{"formula": "orthorhombic Cs2ZrO3", "sg": "No. 63", "xc": "optB86b-vdW", "calculated widest DOS gap near the Fermi level EF [eV]": 3.951, "calculated gap between the highest occupied and lowest unoccupied levels [eV]": 3.951}
{"formula": "Bi2Ge3O9", "sg": "P63/m", "xc": "HSE06+D3(BJ)", "calculated widest DOS gap near the Fermi level EF [eV]": 4.505, "calculated gap between the highest occupied and lowest unoccupied levels [eV]": 4.505}
{"formula": "monoclinic H2MnSeO5", "sg": "No. 15", "xc": "HSE12s", "remark": "not the ground state", "calculated widest DOS gap near the Fermi level EF [eV]": 4.123, "calculated gap between the highest occupied and lowest unoccupied levels [eV]": 4.123, "largest single-site spin moment (m_max) [Bohr magnetons]": 4.648}
{"formula": "monoclinic HgZn5SeTe5", "sg": "No. 8", "case": "Vac_{Te}⁰ (site 2 of 5), cell size N_atoms = 36", "xc": "r2SCAN+D3(BJ)", "calculated widest DOS gap near the Fermi level EF [eV]": 0.890, "calculated gap between the highest occupied and lowest unoccupied levels [eV]": 0.890}